tetragonal Fe2BiO in I41/amd was studied in CHGNet 0.3.0 (machine-learned potential), where its average volume per atom equals 17.9 Å³/atom.

Within PET-OMAD-S (machine-learned potential), Zr4MoN4 in I4/m (remark: without LO-TO splitting) is found to have an ω_max(Γ) of 583 cm^-1.

cubic Pb3SnS4 in Pm-3m was studied in PBEsol, where its computed band gap equals 0.00 eV.

Within LDA, Cu2ZnSiS4 in Pmn21 is found to have a computed lowest direct bandgap of 1.243 eV. Measurements on it find a smallest direct gap of 3.32 eV (wurtz-stannite, 300 K).

Within r2SCAN, tetragonal Ni7CuN2 in P4/mmm (cell parameters taken from Mn7CuN2) is found to have a net spin moment of 0.40 μB per atom.

Within PBEsol, BaLiBi in P63/mmc (+5.4% shear strain between [0001] and [1-100]) is found to have a mh* (harmonic average over directions) of 0.111 m_e, an E(ε) − E(0) of 7.635 meV per atom and a shear stress σs of 1.394 GPa.

Within r2SCAN+rVV10, NbWS4 in Cm is found to have a DOS within ~0.2 eV of EF of 0.409 states/eV per atom.

Within BEEF-vdW, cubic In4SnS4 in Pa-3 is found to have an E_f of -0.54 eV atom⁻¹.

Within TM, trigonal Eu2SiN2O2 in P-3m1 (at p = 2 GPa) is found to have a net spin moment of 1.71 μB per atom.

Within PET-MAD-S 1.6+D3(BJ) (machine-learned potential), trigonal Zr2TiS4Se2 in P3m1 is found to have a bulk modulus B0 of 34 GPa.

Within r2SCAN, trigonal Nb6C5N in P-31m is found to have a DOS within ~0.4 eV of EF of 0.403 states/eV per atom.

TiSnSSe3 in Cm (-1% biaxial strain in the (100) plane) was studied in rev-vdW-DF2, where its DOS within ~0.2 eV of EF equals 0.262 states/eV per atom, its E(ε) − E(0) equals 1.609 meV per atom and its average in-plane stress (σxx + σyy)/2 (tensile > 0) equals -1.090 GPa.

Within B3LYP+SOC, triclinic C2H18CdN2O12S2 in P-1 (at p = 0.5 GPa) is found to have a computed band gap of 6.74 eV.

Within HSE06, tetragonal Na2ZnSiSe4 in I-4 is found to have a computed band gap of 3.33 eV.

Within PET-OMat-S+D3(BJ) (machine-learned potential), triclinic C5H13N3O3 in P-1 ((001) in-plane biaxial strain of +2%) is found to have an E(ε) − E(0) of 1.092 meV per atom and an average in-plane stress (σxx + σyy)/2 (tensile > 0) of 0.830 GPa.

ZnBi2O6 in Pnnm was studied in r2SCAN, where its reflectance at 589 nm equals 24.33 %, its extinction coefficient k at 589 nm equals 0.853, its n(193 nm) equals 1.910 and its extinction coefficient k at 193 nm equals 0.610.

Within r2SCAN, cubic SrTiPb2O6 in F-43m is found to have a conduction-band effective mass of 0.36 m_e.

Within r2SCAN+rVV10, tetragonal Cd2SeTe in P4/nmm (remark: doubtful: two programs disagree under rev-vdW-DF2) is found to have an average volume per atom of 25.4 Å³/atom.

PbB2SnO6 in R-3 was studied in PBEsol, where its E_f equals -2.05 eV atom⁻¹.

Within HSE06, Ti2FePdAs2 in I-42d (at 2.5 GPa) is found to have a cell length a of 5.733 Å, a c of 11.21 Å, a ρ of 7.353 g/cc, a mean NN distance of 2.422 Å and a mean bond length between the As site and its 10 nearest neighbours of 2.694 Å.

Within PBEsol, tetragonal SrPtCuGa2 in P4/nmm ((001) in-plane biaxial strain of +1%) is found to have an average volume per atom of 19.1 Å³/atom.

Within HSE06, orthorhombic NiPd4In in Cmmm (at p = 3 GPa) is found to have a net spin moment of 0.17 μB per atom.

orthorhombic CdHg3S4 in Pmm2 was studied in r2SCAN, where its energy relative to the ordered I-42m structure equals -0.376 meV per atom.

monoclinic Sc5GeSeS4 in C2/m (ε_biax = +3.6% in the (010) plane, all other strains zero) was studied in PBEsol, where its DOS within ~0.4 eV of EF equals 0.240 states/eV per atom, its E(ε) − E(0) equals 28.86 meV per atom and its average in-plane stress (σxx + σyy)/2 (tensile > 0) equals 5.983 GPa.